benzotriazole adsorbed on Si(100)-(2×1), with one Cl on each dimer atom, non-dissociative adsorption, θ = 0.85 nm⁻² | rev-vdW-DF2//r²SCAN+rVV10 (remark: not checked against measurements) | adsorption energy (negative if bound): -0.39 eV
otherwise H-terminated 4H-SiC(000-1) with bilayer steps, reaction B(CH3)3(g) → B(CH3)2* + CH3* (dissociative adsorption) at two neighbouring atoms of a step's edge (bare Si and bare Si), lateral cell area of 2.62 nm² | rev-vdW-DF2//r²SCAN+rVV10 (remark: not checked against measurements; a structure isn't fully relaxed; its electronic state is in doubt) | adsorption energy before reaction (negative if bound): -1.21 eV | reaction energy (from the separated reactants to the product): -2.41 eV
the gas-phase dissociative electron attachment e⁻ + CrO2Me2 → CrO2Me + CH3⁻ | r²SCAN-D4//ωB97X-D3(BJ) (remark: not checked against measurements; the double hybrid and the other functionals disagree) | thermochemical threshold energy at 0 K: 2.56 eV
the reaction SiBr2I2* → SiBr2I* + I* on Si-terminated NbSi2(10-12) | RPBE//rev-vdW-DF2 (remark: not checked against measurements) | reaction energy (each species adsorbed separately): -1.33 eV
aqueous cleavage of the Si-O bond of Si(OSi(OH)3)2F-OSi(OH)3 (a cluster model of SiO2) by water, +3 explicit H2O, pure H2O, associative | r²SCAN-D4/SMD//B3LYP-D4 (remark: this method missed its lab check) | Gibbs energy of the fourth transition state relative to the separated reactants (Si-O breaks, 25 °C): 47.1 kJ/mol | Gibbs energy of the product complex relative to the separated reactants (25 °C): 7.7 kJ/mol
the reaction Rh(cod)* + O* → Rh(cyclo[CH2CH2CHCHCH2CHCHCH])* + OH* on Rh(111), cod: 1,5-cyclooctadiene | rev-vdW-DF2 (remark: this method missed its lab check) | activation barrier from the separately adsorbed reactants: 1.29 eV
gas-phase reaction Mo(NMe2)5 → MoH(NMe2)4 + MeN=CH2 | transition-state theory on PBE0-D3(BJ) (remark: not checked against measurements) | log10 of the high-pressure rate constant in s⁻¹ (200 °C): -2.0 | log10 of the high-pressure rate constant in s⁻¹ (300 °C): 0.7 | log10 of the high-pressure rate constant in s⁻¹ (400 °C): 2.6
an extra Na atom in amorphous TeO2, Fermi level at mid-gap | r²SCAN+rVV10 on r²SCAN geometries (remark: not checked against measurements; a learned potential made the glass) | most stable charge state: 1 e
the gas-phase reaction TiCl3(hfac) → TiCl3 + hfac, hfac: hexafluoroacetylacetonato | a collision-limit estimate on PBE0-D3(BJ) (remark: not checked against measurements) | log10 of an upper bound on the high-pressure rate constant in s⁻¹ (200 °C): -18.3 | log10 of an upper bound on the high-pressure rate constant in s⁻¹ (300 °C): -11.4 | log10 of an upper bound on the high-pressure rate constant in s⁻¹ (400 °C): -6.7
(-111)-oriented monoclinic HfO$_{2}$ after surface hydroxylation (2.3 × 10¹⁴ terminal and 2.3 × 10¹⁴ bridging OH groups/cm²), C atom (bonded to O and 2 C, and to O of the surface) of intact adsorbed acetone, adsorbed at an areal density of 0.76/nm² | PBEsol ΔSCF on r²SCAN+rVV10 geometries (remark: its lab check passed, but had no case like this; a bond of the surface opens) | core-level C 1s binding energy (from the vacuum level of the adsorbate-free surface, calibrated to one measured line): 293.15 eV
Si dangling bond backed by three Si atoms near the interface of SiO$_{2}$ on Si$_{0.75}$Ge$_{0.25}$(001) under strain to Si, 0.8 Å into the Si0.75Ge0.25 from interface 2, total charge 0, reaction: Si• + H2O → Si-OH + H | HISS + transition-state theory with a kT/h prefactor (remark: one path at one site in one model; the bonds that change differ from those named; the released atom ends up bonded, not free; not checked against measurements) | log10 of the zero-point-corrected reverse rate per second (at 125 °C): 0.1 | log10 of the zero-point-corrected reverse rate per second (at 400 °C): 5.5
gas-phase insertion SiH(N(CH3)2)3 + SiH2 → CH3N(CH3)Si(N(CH3)2)(SiH3)N(CH3)CH3 | ωB97X-D3(BJ) | activation entropy at 298 K and 1 bar (from separated reactants, singlet path): -161.1 J/(mol K) | zero-point contribution to the activation enthalpy (from separated reactants, singlet path): 11.1 kJ/mol
low-density amorphous InGaZnO$_{4}$ (5.53 g/cm³), 10 O atoms (those within 4 Å of the defect) at an O vacancy holding one H (charge -1; as H on metal; the missing O was bonded to 1 In, 1 Ga and 1 Zn; nearest metals Ga at 1.8 Å, Zn at 1.9 Å, In at 2.6 Å, Ga at 2.8 Å and Ga at 3.4 Å) | r2SCAN meta-GGA (remark: not checked against measurements; a learned potential made the glass; metals trap two of the electrons, and in HSE06 such forms are almost never as stable as charge +1; without the cell's charged background, about 0.2 eV higher per unit of positive charge) | mean initial-state O 1s binding-energy shift (relative to the same atoms without the defect): 0.20 eV
cubic strontium titanate (#221), titanium-site germanium | DD-RSH-CAM (remark: this charge state isn't settled) | distance from the Ge atom to its nearest neighbour, O (charge +2): 1.77 Å | displacement of the Ge atom from the lattice site (charge +2): 0.27 Å | distance from the Ge atom to its nearest neighbour, O (charge 0): 1.92 Å | displacement of the Ge atom from the lattice site (charge 0): 0.00 Å
Ta4N3 (I4/mmm), Mo migration by the vacancy mechanism, an ordered alloy, on Ta's site, paired with a vacancy of Ta | r2SCAN meta-GGA (remark: not checked against measurements; activation energies built on it missed their lab check) | migration barrier (within the (001) plane): 4.67 eV | upper bound on the migration barrier (in all three dimensions): 5.00 eV | top of the highest hop in which the guest moves (above the lowest guest-vacancy pair): 3.22 eV
an O vacancy with added H near the interface of amorphous SiO2 on amorphous InGaZnO4, 6.3 Å into the amorphous InGaZnO4 from interface 2 | HISS (remark: one site in one model; an unsure charge correction; a lower structure may be missing; the passivant doesn't stay bonded at the defect; not checked against measurements) | binding energy (positive if bound) relative to a free H atom (Fermi level at the VBM of amorphous InGaZnO4): 6.06 eV | binding energy (positive if bound) relative to a free H atom (Fermi level at mid-gap of amorphous InGaZnO4): 4.29 eV
In-Ga-Zn oxide (amorphous, 1:2:1 metal atomic ratio), O atom (bonded to 1 In and 2 Ga; 2.62 Å from the defect) at an O vacancy holding one H (charge +1; as H on metal; the missing O was bonded to 1 In, 2 Ga and 1 Zn; nearest metals Ga at 1.8 Å, In at 2.0 Å, Ga at 2.5 Å, Zn at 2.6 Å and Ga at 3.7 Å) | r2SCAN meta-GGA (remark: such values missed their lab check; a learned potential made the glass) | quadrupole coupling C_Q of ¹⁷O: 5.83 MHz | field-gradient asymmetry η: 0.37
Ir self-diffusion along the coincidence interface of Ir(111) with Al-terminated α-Al2O3(0001), matched at 3:1 surface cells, rotated by 30°, Al2O3 strained by -1.1% and -1.1% | RPBE (remark: the same calculation in r2SCAN missed its lab check; an idealized interface; the cell's two interfaces act on each other across the thin layer) | activation energy including any defect formation (along [-101]): 3.10 eV | activation energy including any defect formation (along [1-21]): 3.10 eV | activation energy in the easiest direction minus the bulk's: -0.97 eV
O vacancy with added H near the interface of orthorhombic Hf0.5Zr0.5O2(100) on amorphous SiO2, offset 0.7 Å from interface no. 1 toward the interior of the orthorhombic Hf$_{0.5}$Zr$_{0.5}$O$_{2}$ | HSE06 hybrid DFT (remark: one site in one model; the passivant doesn't stay bonded at the defect; includes a wider rearrangement of the stack; its depth differs with its charge; not checked against measurements) | binding energy (positive if bound) relative to a free H atom (Fermi level at the VBM of orthorhombic Hf0.5Zr0.5O2): 6.15 eV | binding energy (positive if bound) relative to a free H atom (Fermi level at mid-gap of orthorhombic Hf0.5Zr0.5O2): 3.37 eV
gaseous RhF4, name: rhodium tetrafluoride | ωB97M-V//ωB97X-D3(BJ) | Rh 4d share of the orbital emptied by vertical ionization: 73 % | F 2p share of the orbital emptied by vertical ionization: 16 % | Rh 5s share of the orbital emptied by vertical ionization: 9 % | root-mean-square radius of the orbital emptied by vertical ionization: 1.1 Å
hydroxylated α-cristobalite SiO$_{2}$(101) with 4.9 single silanols per nm², reaction O-Si(nPr)(OMe)2* + H2O → O-Si(nPr)(OH)(OMe)* + MeOH (co-reactant's ligand exchange; following O-H* + Si(nPr)(OMe)3 → O-Si(nPr)(OMe)2* + MeOH; the grafted Si is bonded to one O of the surface), lateral cell area of 1.63 nm² | transition-state theory on ωB97M-V//r²SCAN+rVV10 with a CCSD(T) cluster correction (remark: r2SCAN+rVV10 missed its lab check on barriers; a higher saddle may lie on the way) | log10 of the rate constant of crossing the barrier in s⁻¹ (from the adsorbed state, 300 °C): -0.8 | log10 of the rate constant of crossing the barrier in s⁻¹ (from the adsorbed state, 400 °C): 1.0
isolated neutral Na–Ru diatomic system, lowest electronic state found, head-on collision, vs. center-of-mass energy | scalar-relativistic ωB97M-V (remark: not checked against measurements) | distance of closest approach (at 1000 eV): 0.4926 Å | distance of closest approach (at 3000 eV): 0.3241 Å
CoSi (cobalt monosilicide) (#198), free-standing (111) slab, 0.51 nm thick,, 8-atomic-layer slab, asymmetrically terminated, top ending in Co and truncated 0.71 Å above the next Si layer | r2SCAN meta-GGA (remark: this method missed its lab check on elements' work functions; magnetic here, unlike the bulk, perhaps spuriously) | work function (mean of the top and bottom faces): 4.85 eV
surface reaction SiFN(CH$_{3}$)$_{2}$* → SiN(CH$_{3}$)$_{2}$* + F* on the Ni-terminated δ-Ni$_{2}$Si(100) surface (axes b < a < c) | optB88-vdW//rev-vdW-DF2 (remark: the same calculation in rev-vdW-DF2 missed its lab check) | activation barrier from the adsorbed reactant: 1.28 eV
amorphous InGaZnO with metal composition In:Ga:Zn = 1:3:6 in atomic ratio | G0W0 from r²SCAN (remark: a learned potential made the glass; larger cells give narrower gaps) | calculated gap with tail states: 3.18 eV
the gas-phase dissociative electron attachment e⁻ + GeBr4 → GeBr3 + Br⁻ | r²SCAN-D4//ωB97X-D3(BJ) (remark: not checked against measurements) | thermochemical threshold energy at 0 K: -0.34 eV
the reaction Al(CH3)2* + TaI5* → Al(CH3)2I* + TaI4* on Al-terminated Al3Ta(110) | r²SCAN+rVV10//rev-vdW-DF2 (remark: the same calculation in rev-vdW-DF2 missed its lab check; a lower minimum lies just before the saddle; further bonds break past the saddle; the top lies below the separated reactants or products) | activation barrier from the separately adsorbed reactants: -0.21 eV
SiH$_{2}$ adsorbate on TiN(111) capped with a saturated NH layer in place of the next N layer, non-dissociative adsorption, θ = 1.08 nm⁻² | r²SCAN+rVV10 (remark: not checked against measurements; an idealized termination) | adsorption energy (negative if bound): -3.15 eV
gas-phase MnOCl$_{2}$ fragmenting into MnCl$_{2}$ and atomic oxygen | ωB97M-V//ωB97X-D3(BJ) (remark: not checked against measurements) | bond dissociation energy at 0 K: 2.14 eV
gas-phase dissociative electron attachment e⁻ + GaH2(NEt2) → GaH2⁻ + NEt2 | CCSD(T)//ωB97X-D3(BJ) (remark: not checked against measurements) | thermochemical threshold energy at 0 K: 2.34 eV
bare Co(0001), reaction MoO2Cl2 → MoO2Cl* + Cl* at a full inhibitor layer of ethanol (bound by EtOH → C2H5O* + ½ H2; 5.4 per nm²), 1.47 nm² cell | r²SCAN+rVV10 (remark: not checked against measurements; the inhibitors move aside, over an unknown barrier) | reaction energy (from the separated reactants to the adsorbed products): -1.68 eV
a free-standing (0001) film of 10 cation layers cut from wurtzite (P63mc) GaN, 2×2 cell, with 3 × (F⁻ added on the positive face and H⁺ added on the negative face) per 35 Å² cell | one-shot HSE06 on r²SCAN+rVV10 orbitals and geometries (remark: not checked against measurements; sensitive to the arrangement of H; the k-mesh can miss a band edge) | ionisation energy (polarization's positive face): 8.15 eV | ionisation energy (polarization's negative face): 4.41 eV | electron affinity (polarization's positive face): 5.30 eV | electron affinity (polarization's negative face): 1.57 eV | calculated band gap (counting any surface states): 2.85 eV